Calculated properties

HSE06 hybrid DFT gives a pair made of carbon incorporated on the nitrogen sublattice and silicon incorporated on the gallium sublattice (CN–SiGa) in wurtzite GaN a net spin moment (charge +1) of 1 μB and a net spin moment (charge 0) of 0 μB.